[HSE06] AlBa2 (C2/m): density of states within about 0.2 eV of the Fermi level = 0.922 states/eV per atom
[HSE06] BrI2Li3 (Imm2), Te_I, 1 in 18: lattice constant a = 4.353 Å, lattice constant b = 13.27 Å, lattice constant c = 6.252 Å, mean distance from the doped site to its 4 nearest neighbours = 2.810 Å, change in volume per atom = -0.019 %